ordered Hf0.5Zr0.5O2 (space group Cmmm), strontium dopant on a hafnium site by r2SCAN meta-GGA => distance from the Sr atom to its nearest neighbour, O (charge -1) 2.29 Å, displacement of the Sr atom from the lattice site (charge -1) 0.10 Å